Calculated properties

Na3Ru4O12 (space group R-3), element: H; r²SCAN; mean binding energy of hydrogen atoms in the host's interstices 1.73 eV; relative volume change on filling with hydrogen -0.8 %; number of H atoms inserted per formula unit 1
Lu12AuTa3O28 (space group P2), element: H; r2SCANh; mean binding energy of hydrogen atoms in the host's interstices 0.78 eV; relative volume change on filling with hydrogen 2.3 %; number of H atoms inserted per formula unit 2; computed electronic band gap with the voids filled by H atoms 3.48 eV